First-principles data

Crystal, Space group, Case, Theory, Result, measured
Ag1 Li1, R3̄m, -, PBE, lattice constant a 2.925 Å; lattice constant c 13.50 Å, -
ilmenite-type KSbO₃(112̄0) slab, -, 11.0 Å thick film, PBE+D3(BJ), electron affinity 3.92 eV, -
galena (PbS), Fm3̄m, "(110) slab, 6.3 Å thick film", PBEsol, work function 4.29 eV, PbS (Fm-3m): work function 4.8 eV
ordered HfS₁.₅Se₀.₅, Cm, "freestanding sheet, 2 layers thick", rVV10, calculated band gap 0.76 eV, -